Simulation summary

r2SCAN run on substitutional silver on an titanium site in a-Ru50Ti50, unweighted average over sites (remark: a learned potential made the glass) finished: net Bader charge of Ag = -0.55 e, V_Bader(Ag) = 17.3 Å³, local moment on the Ag atom = 0 μ_B, nearest-neighbor distance of Ag = 2.53 angstrom
r2SCAN run on interstitial Ag atom in amorphous hydrogenated silicon carbonitride, a-SiCN:H, containing 21 at.% H, in charge state +1, mean value across supercells (remark: the glass is a bond-switching model; the guest binds to a flaw of the glass in some cells) finished: Bader charge of Ag at the start of migration = 0.53 e, total magnetization at the starting point of the migration path = 0.0 μ_B, distance from Ag to its nearest atom at the start of migration = 1.96 angstrom, lattice strain energy of the amorphous network before the migration jump = -0.60 eV
r2SCAN run on tetragonal IrO2 [P4_2/mnm, #136], diffusion of interstitial Ag (remark: a structure wasn't relaxed in its final electronic state) finished: QTAIM charge of Ag in the ground-state configuration = 0.71 e, local magnetic moment on Ag in the most stable configuration = 0 μ_B, ground-state relaxation volume = 13.0 Å³, closest Ag-O contact in the lowest-energy structure = 2.16 angstrom, closest Ag-Ir contact in the lowest-energy structure = 2.53 angstrom
r2SCAN run on hexagonal MoP [P-6m2, #187], Ag diffusion by exchange with a vacancy, substitutional on the Mo site, paired with V_Mo (remark: a structure wasn't relaxed in its final electronic state) finished: QTAIM charge of Ag in the ground-state configuration = 0.25 e, local magnetic moment on Ag in the most stable configuration = 0 μ_B, ground-state relaxation volume = 3.9 Å³, closest Ag-P contact in the lowest-energy structure = 2.53 angstrom, closest Ag-Mo contact in the lowest-energy structure = 3.17 angstrom